V(OH)Cl·2H2O (Cm) by r2SCAN+rVV10 → site magnetic moment (max.) 2.19 Bohr magnetons, magnetization 0.00 T, energy by which FM order is favored over the best competing order -27.8 meV per magnetic atom
Li$_3$Cr$_2$O$_5$ (P$\bar{1}$, triclinic) by r2SCAN+U → site magnetic moment (max.) 2.27 Bohr magnetons, magnetization 0.00 T, energy by which FM order is favored over the best competing order -6 meV per magnetic atom
Cu$_2$Mn$_2$O$_5$ (C2/m, monoclinic) by r²SCAN → site magnetic moment (max.) 2.93 Bohr magnetons, magnetization 0.58 T, magnitude of the spin polarization at the Fermi level 100 %, energy by which FM order is favored over the best competing order 8 meV per magnetic atom
Mn$_4$FePt$_5$ (P4/m, tetragonal) by r²SCAN → site magnetic moment (max.) 4.01 Bohr magnetons, magnetization 0.00 T, magnitude of the spin polarization at the Fermi level 0.0 %, energy by which FM order is favored over the best competing order -148 meV per magnetic atom